DFT results

Task: estimate the ωB97X-D3(BJ) result for the gas-phase conversion of AlH(CH3)2 to AlH(CH3)(PH2) via protonolysis by PH3 with release of CH4.
Answer: change in entropy from reactants to products at 298 K and 1 bar -7.7 J/(mol K) and reaction zero-point energy change ΔE_ZPE 7.7 kJ/mol

Q: What does ωB97X-D3(BJ) give for the gas-phase abstraction Ta((CH3)3CN)(N(CH3)2)3 + OH → Ta((CH3)3CN)(CH3NCH2)(N(CH3)2)2 + H2O?
A: The change in entropy from reactants to products at 298 K and 1 bar is 25.5 J/(mol K) and the reaction zero-point energy change ΔE_ZPE is -3.7 kJ/mol.